Within r²SCAN+rVV10, a free-standing (111) film of 5 cation layers cut from monoclinic (P21/c) ZrO2 (at +3% biaxial strain, bare) (remark: the same calculation in HSE06 missed its lab check; the k-mesh can miss a band edge) is found to have an E_vac − E_VBM(bulk) averaged over both surfaces of 7.02 eV.
Within HSE06 on r²SCAN+rVV10 geometries, a free-standing (110) film of 8 cation layers cut from cubic (fluorite, Fm-3m) CeO2 (in-plane lattice relaxed, with areas as cut, bare) (remark: not checked against measurements; the k-mesh can miss a band edge) is found to have an ionization energy averaged over both surfaces of 5.80 eV, an E_vac − E_CBM averaged over both faces of 2.63 eV and a calculated band gap (counting any surface states) of 3.2 eV.